First-principles data

At the RPBE on r²SCAN geometries level, vacancy-assisted K migration in IrSi in #62 (Si-site species + V_Si pair, cell setting with b < a < c) (remark: not checked against measurements; may not be converged with the cell's size; the host rearranges differently round the pair and the lone vacancy; in the lowest pair an atom of Ir has filled the Si vacancy and left its own site empty) shows an Eb(solute–vacancy), with Eb > 0 for attraction of 2.24 eV.
According to PBEsol on r²SCAN geometries, vacancy-assisted Ge migration in RhAl in #221 (substitutional on the Rh site, paired with V_Rh) (remark: not checked against measurements) has an Eb(solute–vacancy), with Eb > 0 for attraction of 0.12 eV.
According to RPBE on r²SCAN geometries, vacancy-assisted Sn migration in Ti3SiC2 in #194 (substitutional on the Si site, paired with V_Si) (remark: not checked against measurements) has an Eb(solute–vacancy), with Eb > 0 for attraction of 0.01 eV.
According to optB86b-vdW on r²SCAN geometries, vacancy-assisted Sn migration in ScAl in #221 (substitutional on the Al site, paired with V_Al) (remark: not checked against measurements) has an Eb(solute–vacancy), with Eb > 0 for attraction of 0.17 eV.